First-principles data

wurtzite AlN with Ca on 25% of the cation sites and Ta on 12.5% of the cation sites (stress-free, one quasi-random Al30Ca12Ta6N48 cell, uniform polarization reversal through the layered hexagonal structure) was studied in r2SCAN+rVV10, where its volume per cation site (at the transition state) equals 23.51 Å³, its c/a ratio (at the transition state) equals 1.247 and its calculated band gap (at the transition state) equals 1.37 eV.
Within r2SCAN+rVV10, polar orthorhombic (Pca21) Hf0.5Zr0.5O2 with Si on 6.25% of the cation sites (coherent with the (001) plane of the polar phase at +1% biaxial strain, in its own most stable orientation, one SQS supercell (Hf15Zr15Si2O64)) is found to have a volume per cation site of 33.90 Å³ and a mean in-plane stress (positive if tensile) of 2.4 GPa.
Within r2SCAN+rVV10, wz-ZnO with a cation-site Ca concentration of 25% (unstressed, one Zn36Ca12O48 SQS, uniform polarity inversion across the flat-layer hexagonal state) is found to have a volume per cation site (at the transition state) of 24.63 Å³, a c/a ratio (at the transition state) of 1.289 and a calculated band gap (at the transition state) of 1.84 eV.
the tetragonal polymorph of Hf0.5Zr0.5O2 (P42/nmc) with 12.5% of its cation sites taken by Sc and 12.5% by Nb (zero pressure, one Hf12Zr12Sc4Nb4O64 SQS) was studied in r2SCAN+rVV10, where its volume per cation site equals 33.07 Å³.
Within r2SCAN+rVV10, wz-GaN with a cation-site Sc concentration of 33.3% ((0001) film, +3% biaxial strain, Ga32Sc16N48 SQS cell, homogeneous polarization switching via the h-BN-like structure) is found to have a volume per cation site (at the transition state) of 23.14 Å³, a c/a ratio (at the transition state) of 1.362 and a calculated band gap (at the transition state) of 2.21 eV.
polar orthorhombic (Pca21) HfO2 with Sr on 3.12% of the cation sites and compensating vacancies on 1.56% of the O sites ((001) film, +3% biaxial strain, Hf31SrO63 SQS cell, homogeneous polarization switching via Pbcm with O crossing the cation planes) was studied in r2SCAN+rVV10, where its volume per cation site (at the transition state) equals 33.54 Å³ and its calculated band gap (at the transition state) equals 3.36 eV.
wurtzite ZnO with Mg on 75% of the cation sites (stress-free, one quasi-random Mg36Zn12O48 cell, lowest unconstrained path found for polarization reversal in 48 formula units) was studied in r2SCAN+rVV10, where its volume per cation site (at the transition state) equals 22.93 Å³, its c/a ratio (at the transition state) equals 1.412 and its calculated band gap (at the transition state) equals 3.16 eV.
polar orthorhombic (Pca21) HfO2 with Ba on 3.12% of the cation sites and compensating vacancies on 1.56% of the O sites ((111) film at +3% biaxial strain, one quasi-random Hf31BaO63 cell, uniform polarization reversal with oxygen crossing the cation planes, through Pbcm) was studied in r2SCAN+rVV10, where its volume per cation site (at the transition state) equals 34.04 Å³ and its calculated band gap (at the transition state) equals 4.04 eV.